Calculated properties

| Compound | Space group | Functional | Result |
|---|---|---|---|
| CaLaPtAu | F-43m, No. 216 | r2SCAN | DOS at the Fermi level 0.58 per eV per atom |
| ZnSnP4O12 | C2/c, No. 15 | r2SCAN | electron band mass 1.80 mₑ |
| Sc2IrGa3 | P63/mmc, No. 194 | r2SCAN | heat of formation -0.8 eV atom⁻¹ |
| V2WMn | F-43m, No. 216 | r2SCAN | vanadium 3d occupation number per atom 4.0; centroid of the occupied V 3d PDOS (EF = 0) -1.58 eV; tungsten 5d occupation number per atom 5.1; centroid of the occupied W 5d PDOS (EF = 0) -2.51 eV; manganese 3d occupation number per atom 5.9; centroid of the occupied Mn 3d PDOS (EF = 0) -2.09 eV |
| AgCuGaF6 | C2/c | r2SCAN+U | average Bader charge of Ag 0.85 e; average Bader charge of Cu 1.45 e; average Bader charge of Ga 2.19 e; average Bader charge of F -0.75 e |
| NaSr3BiO6 | R-3c, No. 167 | r2SCAN | bismuth 6s occupation number per atom 1.0; mean energy of the filled bismuth 6s states measured from the valence band edge -8.03 eV; bismuth 6p occupation number per atom 1.1; mean energy of the filled bismuth 6p states measured from the valence band edge -3.28 eV; oxygen 2p occupation number per atom 5.2; mean energy of the filled oxygen 2p states measured from the valence band edge -1.20 eV |
| CaZrZn17 | R3m, No. 160 | r2SCAN | mean imaginary dielectric constant ε₂ due to interband transitions at wavelengths of 800 to 2500 nm 57 |
| 1T-titanium disulfide | - | r2SCAN+rVV10 shifted to the HSE06 gap | computed blueshift of the absorption onset from the bandgap 0.54 eV; direct absorption onset at α = 10 μm⁻¹ 1.25 eV; optical absorption coefficient for vertical transitions at a wavelength of 589 nm 33 per μm; ideal solar conversion efficiency of a 0.5 micron thick PV cell without phonon-assisted absorption 13.0 % |